formula; space group; system; method; result
CsVO3; Pbcm; (010) surface, 6.1 Å film; TASK; theoretical smallest valence-to-conduction band gap at the same k-point 3.822 eV
SnGeSSe3; P3m1; neutral Ge-on-Sn antisite (next to 3 S and 3 Se), 36-atom cell; HSE06+D3(BJ); "theoretical maximum bandgap in the neighbourhood of the Fermi energy 0.543 eV; theoretical energy gap between occupied and unoccupied states 0.543 eV"